First-principles data

Formula, Space group, Case, Method, Remark, Result, expt.
Al3U, Pm-3m, +0.75% axial strain in the [001] direction, DFT (PBEsol), not the ground state, density 7.030 g/cm³; mean nearest-neighbour distance 2.977 angstrom; d_min(U–first shell) 2.977 angstrom; longest U–neighbour distance in the first coordination sphere 2.991 angstrom; average transverse strain -0.184 %, unstrained Al3U (Pm-3m): density 6.72 g/cm³ (X-ray density)
Ga2ZnY3, I4/mmm, "I4/mmm chemical order, 56% hetero-pairs", r2SCAN meta-GGA, -, density 5.773 g/cm³; mean nearest-neighbour distance 3.070 angstrom; a 5.035 angstrom; lattice constant c 21.40 angstrom, -
AuAgCl4, C2/m, -, r²SCAN+D3(BJ), -, density 4.838 g/cm³; mean nearest-neighbour distance 2.356 angstrom; a 7.421 angstrom; lattice constant c 7.415 angstrom; cell angle beta (conventional cell) 119.6 °; average Cl-site bond length (2 nearest neighbors) 2.474 angstrom, -
Hg4MgS2Se3, Imm2, -, r2SCAN meta-GGA, -, density 6.804 g/cm³; mean nearest-neighbour distance 2.595 angstrom; a 4.287 angstrom; b-axis lattice constant 4.288 angstrom; lattice constant c 29.95 angstrom; average Mg-site bond length (4 nearest neighbors) 2.570 angstrom, -
NiIr3Si2, I-42d, -, r2SCAN meta-GGA, -, density 13.44 g/cm³; mean nearest-neighbour distance 2.387 angstrom; a 5.560 angstrom; lattice constant c 11.06 angstrom, -
SnInNi, R3m, -, r2SCAN meta-GGA, -, density 8.005 g/cm³; mean nearest-neighbour distance 2.609 angstrom; a 3.361 angstrom; lattice constant c 18.59 angstrom; average Ni-site bond length (12 nearest neighbors) 2.992 angstrom, -
MnFe5Tl4, P4/mmm, -, DFT (PBEsol), -, density 12.28 g/cm³; mean nearest-neighbour distance 2.650 angstrom; a 3.113 angstrom; lattice constant c 16.07 angstrom; average Tl-site bond length (8 nearest neighbors) 2.799 angstrom, -
InCuAu2, Fm-3m, -, r2SCAN meta-GGA, -, density 13.95 g/cm³; mean nearest-neighbour distance 2.807 angstrom; a 6.483 angstrom; average In-site bond length (8 nearest neighbors) 2.807 angstrom, -
Al4N2PSb, Amm2, -, r2SCAN meta-GGA, -, density 3.751 g/cm³; mean nearest-neighbour distance 2.070 angstrom; a 3.450 angstrom; b-axis lattice constant 6.588 angstrom; lattice constant c 11.24 angstrom; average first-shell bond length around the Al site 2.010 angstrom, -
PdFeCaGe2, I-4m2, -, r2SCAN meta-GGA, not the ground state, density 6.357 g/cm³; mean nearest-neighbour distance 2.628 angstrom; a 4.179 angstrom; lattice constant c 10.40 angstrom; average Fe-site bond length (4 nearest neighbors) 2.482 angstrom, -
Ag2Mn2TiSe6, P-31m, -, DFT (PBEsol), -, density 6.367 g/cm³; mean nearest-neighbour distance 2.581 angstrom; a 6.293 angstrom; lattice constant c 6.443 angstrom; average Mn-site bond length (6 nearest neighbors) 2.553 angstrom, -
AlAuTe2, I-42d, -, DFT (PBEsol), -, density 6.745 g/cm³; mean nearest-neighbour distance 2.660 angstrom; a 6.210 angstrom; lattice constant c 12.24 angstrom; average Au-site bond length (4 nearest neighbors) 2.708 angstrom, -
AlAuZn2, P4/mmm, -, DFT (PBEsol), -, density 9.602 g/cm³; mean nearest-neighbour distance 2.775 angstrom; a 2.801 angstrom; lattice constant c 7.819 angstrom; average Zn-site bond length (12 nearest neighbors) 2.789 angstrom, -
L10 PdFe, -, -, DFT (PBEsol), -, density 10.18 g/cm³; mean nearest-neighbour distance 2.647 angstrom; a 2.671 angstrom; lattice constant c 3.711 angstrom; minimum pair distance r_min around Pd sites 2.647 angstrom, "a = 2.73, c = 3.73 Å (L1_0, small primitive tetragonal cell)"
ScInNa2Se4, I-4, -, DFT (PBEsol), -, density 3.664 g/cm³; mean nearest-neighbour distance 2.641 angstrom; a 6.810 angstrom; lattice constant c 10.19 angstrom; average Sc-site bond length (4 nearest neighbors) 2.550 angstrom, -
Ni4RuCo3Si4, Cm, -, r2SCAN meta-GGA, -, density 7.800 g/cm³; mean nearest-neighbour distance 2.302 angstrom; a 10.28 angstrom; b-axis lattice constant 7.399 angstrom; lattice constant c 8.681 angstrom; cell angle beta (conventional cell) 126.3 °, -
HfCr3CN3, P4/mmm, -, r2SCAN meta-GGA, -, density 8.073 g/cm³; mean nearest-neighbour distance 2.148 angstrom; a 4.295 angstrom; lattice constant c 4.332 angstrom; average Cr-site bond length (6 nearest neighbors) 2.154 angstrom, -
InCdZnNaS4, P1, "P1 chemical order, 80% hetero-pairs", r2SCAN meta-GGA, -, density 3.828 g/cm³; mean nearest-neighbour distance 2.416 angstrom; a 7.706 angstrom; b-axis lattice constant 8.068 angstrom; lattice constant c 8.078 angstrom, -
SrP, Fm-3m, -, r2SCAN meta-GGA, -, density 3.296 g/cm³; mean nearest-neighbour distance 3.103 angstrom; a 6.206 angstrom; minimum pair distance r_min around Sr sites 3.103 angstrom, -
SrTlF3, Pm-3m, -, HSE06 hybrid DFT, doubtful: two programs disagree under PBEsol, density 5.409 g/cm³; mean nearest-neighbour distance 2.571 angstrom; a 4.750 angstrom; average Sr-site bond length (6 nearest neighbors) 2.375 angstrom, -
Ir2W3Zr3, Pmm2, -, r2SCAN meta-GGA, -, density 14.49 g/cm³; mean nearest-neighbour distance 2.638 angstrom; a 5.167 angstrom; b-axis lattice constant 5.173 angstrom; lattice constant c 5.185 angstrom; average W-site bond length (14 nearest neighbors) 3.003 angstrom, -
Ta2AgNaN4, C2, C2 configuration, HSE06 hybrid DFT, -, density 7.457 g/cm³; mean nearest-neighbour distance 2.053 angstrom; a 7.357 angstrom; b-axis lattice constant 9.042 angstrom; lattice constant c 11.62 angstrom; cell angle beta (conventional cell) 108.5 °, -
Sn2Ba4SO7, C2/m, -, r2SCAN meta-GGA, -, density 6.042 g/cm³; mean nearest-neighbour distance 2.254 angstrom; a 6.241 angstrom; b-axis lattice constant 13.23 angstrom; lattice constant c 6.212 angstrom; cell angle beta (conventional cell) 94.28 °, -
BeHg3S2Se2, Cmm2, -, r2SCAN meta-GGA, -, density 7.128 g/cm³; mean nearest-neighbour distance 2.335 angstrom; a 8.126 angstrom; b-axis lattice constant 8.267 angstrom; lattice constant c 5.776 angstrom; average Be-site bond length (4 nearest neighbors) 2.207 angstrom, -
ZrCoGe, P63/mmc, -, DFT (PBEsol), -, density 8.106 g/cm³; mean nearest-neighbour distance 2.513 angstrom; a 4.072 angstrom; lattice constant c 6.355 angstrom; average Zr-site bond length (14 nearest neighbors) 2.886 angstrom, -
Ti2Re2S3Te5, P3m1, -, r²SCAN+rVV10, -, density 7.097 g/cm³; mean nearest-neighbour distance 2.577 angstrom; a 3.523 angstrom; lattice constant c 26.17 angstrom; average Re-site bond length (6 nearest neighbors) 2.557 angstrom, -
CdPbSn2S4, Cmmm, -, r2SCAN meta-GGA, -, density 5.951 g/cm³; mean nearest-neighbour distance 2.833 angstrom; a 8.155 angstrom; b-axis lattice constant 11.53 angstrom; lattice constant c 4.066 angstrom; average S-site bond length (6 nearest neighbors) 2.882 angstrom, -
ZnPb5S2Te4, Cm, -, r2SCAN meta-GGA, -, density 6.891 g/cm³; mean nearest-neighbour distance 2.782 angstrom; a 19.18 angstrom; b-axis lattice constant 4.391 angstrom; lattice constant c 10.59 angstrom; cell angle beta (conventional cell) 115.0 °, -
VSn2Se4Te2, P3m1, -, rev-vdW-DF2, -, density 6.228 g/cm³; mean nearest-neighbour distance 2.781 angstrom; a 3.821 angstrom; lattice constant c 18.13 angstrom; average Sn-site bond length (6 nearest neighbors) 2.829 angstrom, -
Y4RuNi3, I4/mmm, I4/mmm order with 50% unlike pairs, r2SCAN meta-GGA, -, density 6.826 g/cm³; mean nearest-neighbour distance 2.915 angstrom; a 4.771 angstrom; lattice constant c 27.05 angstrom, -
CuRhSc2, Fm-3m, -, r2SCAN meta-GGA, -, density 6.344 g/cm³; mean nearest-neighbour distance 2.793 angstrom; a 6.451 angstrom; average Rh-site bond length (8 nearest neighbors) 2.793 angstrom, -
Na2I3BrF2, I4mm, -, r2SCAN meta-GGA, -, density 3.899 g/cm³; mean nearest-neighbour distance 2.525 angstrom; a 4.913 angstrom; lattice constant c 19.22 angstrom; average Na-site bond length (4 nearest neighbors) 2.457 angstrom, -